First-principles data

When ULi3O4 in I4/mmm (+3% [100] uniaxial strain, lateral dimensions fixed) is calculated with PBEsol+SOC, the net magnetization is 0.1 μ_B/atom.